{"compound": "AlK3P2", "space_group": "No. 2", "system": "Al_P, site 2i at 0.5 0.83 0.32", "method": "r2SCAN+rVV10 with HSE06 band edges", "N_unpaired (q = +1)": 1, "N_unpaired (q = 0)": 2, "N_unpaired (q = -1)": 1}
{"compound": "6H-ZnSe(11-20) surface", "space_group": "No. 186", "system": "ZnSe termination above ZnSe, from the bulk band edges", "method": "r2SCAN", "valence band maximum below the vacuum level [eV]": 5.94, "experimental value": "ZnSe (F-43m): ionisation energy 6.7 eV (sum of band gap and electron affinity)"}
{"compound": "PdCdF6", "space_group": "No. 148", "system": "O_F, in the growth that favours it most", "method": "r2SCAN with HSE06 band edges", "E_f(q = +1, EF = E_VBM) [eV]": 1.10, "E_f(q = 0, EF = E_VBM) [eV]": 2.30, "E_f(q = -1, EF = E_VBM) [eV]": 5.62}
{"compound": "high-temperature V3O5(10-1) surface", "system": "a half layer of O termination above O and V", "method": "r2SCAN", "surface energy γ [J m-2]": 1.29}
{"compound": "CaMg2Ag2Sn2", "space_group": "R-3m", "system": "(0001) surface, ending in half a plane of Ca over Sn", "method": "r2SCAN", "surface energy γ [J m-2]": 0.74}
{"compound": "Hg2CdTe3", "space_group": "Cc", "system": "Hg vacancy, site 4a at 0 0.08 0, in the growth that favours it most", "method": "r2SCAN+rVV10 with HSE06 band edges", "remark": "further charges may be stable", "defect formation energy E^f for a mid-gap Fermi level [eV]": 1.13}
{"compound": "ilmenite-type LiNbO3", "space_group": "R-3", "system": "Ho on Li's site", "method": "HSE06", "remark": "further charges may be stable; 4f levels left out", "ε(2+/0) − Ev [eV]": 4.31, "Ec − ε(2+/0) [eV]": 1.19}
{"compound": "Rh3P2(111) surface", "space_group": "No. 115", "system": "P termination above Rh", "method": "r2SCAN", "surface energy γ [J m-2]": 1.44}
{"compound": "YScN2", "space_group": "R-3m", "system": "(10-17) surface, ending in half a plane of Y over N, from the bulk band edges", "method": "r2SCAN", "valence band maximum below the vacuum level [eV]": 2.71}
{"compound": "ScCuBaTe3(001) surface", "space_group": "No. 63", "system": "a half layer of BaCuTe termination above Te", "method": "r2SCAN+rVV10", "surface energy γ [J m-2]": 0.62}
{"compound": "InZn2AgTe4", "space_group": "No. 121", "system": "Sn_In", "method": "r2SCAN+rVV10 with HSE06 band edges", "300 K emission peak width (FWHM) for capture of a VBM hole by the 0 charge state [eV]": 0.26}
{"compound": "Sr2Sb2O2S3(010) surface", "space_group": "No. 12", "system": "Sr2Sb2O2S3 termination above Sr2Sb2O2S3", "method": "r2SCAN", "mean in-plane tensile surface stress [N/m]": 0.2}
{"compound": "D03 Fe3Ge", "system": "pair of Fe_Ge and Ge_Fe antisite defects, charge: 0", "method": "r2SCAN", "ΔE for site exchange of a nearby atom pair [eV]": 0.28}
{"compound": "CdZn2S3", "space_group": "Cc", "system": "Cr on Zn's site, site 4a at 0.0 0.25 0.5", "method": "r2SCAN with HSE06 band edges", "ε(2+/+) − Ev [eV]": 0.33, "Ec − ε(2+/+) [eV]": 2.49, "ε(+/0) − Ev [eV]": 1.16, "Ec − ε(+/0) [eV]": 1.66, "ε(0/−) − Ev [eV]": 2.61, "Ec − ε(0/−) [eV]": 0.21}
{"compound": "PbPaCl6", "space_group": "C2/m", "method": "HSE06", "computed monolayer bandgap Eg [eV]": 3.11}
{"compound": "Al5Mo(10-11) surface", "space_group": "No. 167", "system": "Al termination above Al and Mo", "method": "r2SCAN", "work function [eV]": 4.34}
{"compound": "pyrochlore Sn2Lu2O7", "system": "Sn_i", "method": "DD-RSH-CAM", "remark": "further charges may be stable", "ε(4+/2+) − Ev [eV]": 3.31, "Ec − ε(4+/2+) [eV]": 2.32, "ε(2+/+) − Ev [eV]": 4.71, "Ec − ε(2+/+) [eV]": 0.92, "ε(+/0) − Ev [eV]": 5.11, "Ec − ε(+/0) [eV]": 0.52}
{"compound": "Cu2AgPS4(001) surface", "space_group": "No. 121", "system": "a half layer of Cu termination above 2 S, from the bulk band edges", "method": "HSE06", "E_vac − E_CBM [eV]": 3.08}
{"compound": "SiS2", "space_group": "No. 14", "system": "Ti_Si", "method": "r2SCAN+rVV10 with HSE06 band edges", "300 K emission peak width (FWHM) for capture of a VBM hole by the -1 charge state [eV]": 0.36}
{"compound": "WTa(310) surface", "space_group": "No. 12", "system": "WTa termination above WTa", "method": "r2SCAN", "mean in-plane tensile surface stress [N/m]": 4.3}
{"compound": "SmKF4(102) surface", "space_group": "No. 62", "system": "F termination above KF, from the bulk band edges", "method": "HSE06", "remark": "4f levels left out", "E_vac − E_CBM [eV]": -0.56}
{"compound": "NbBiO4", "space_group": "No. 2", "system": "Pb_Bi, site 2i at 0.27 0.12 0.63", "method": "DD-RSH-CAM", "ε(+/−) − Ev [eV]": 1.26, "Ec − ε(+/−) [eV]": 3.19}
{"compound": "lanarkite (Pb2O5S)", "system": "(110) surface plane, Pb termination above O", "method": "r2SCAN", "surface energy γ [J m-2]": 0.29}
{"compound": "Sr2BaO3", "space_group": "No. 164", "system": "O_i", "method": "HSE06", "remark": "further charges may be stable", "ε(0/2−) − Ev [eV]": 2.75, "Ec − ε(0/2−) [eV]": 1.41}